According to EAM (force field), FePdCo2 [I4/mmm] (+2.4% biaxial strain in the (001) plane) has an average volume per atom of 12.4 Å^3/atom. At the rev-vdW-DF2 level, Ti2CN [#166] shows an average volume per atom of 9.8 Å^3/atom. According to revPBE, ZnHgSSe [#25] (under biaxial strain of -3% in the (001) plane) has an average volume per atom of 25.2 Å^3/atom. At the MACE-MPA-0 (machine-learned potential) level, Ti3Ta3Al2C4 [P-3m1] (+1.2% biaxial strain in the (0001) plane) shows an average volume per atom of 13.1 Å^3/atom.